Computed values

| Compound | Theory | Remark | Contact angle [degrees] |
|---|---|---|---|
| Sr (111)–A-type sesquioxide-structured La2O3 (0001) interface | r2SCAN+rVV10 | this method failed a lab check: a work of adhesion's change between two substrates | 53 |
| TiN (001)–spinel-structured ZnAl2O4 (001) interface | r2SCAN+rVV10 | this method failed a lab check: a work of adhesion's change between two substrates | 55 |